At the r2SCAN level, Na_Rb in α-RbN3 in I4/mcm, #140 (1 out of 8) shows a cell length a of 6.232 Å, a c-axis lattice parameter of 7.321 Å, an average nearest-neighbor distance at the 8-coordinate dopant site of 2.843 Å and a relative change in volume per atom of -4.082 %.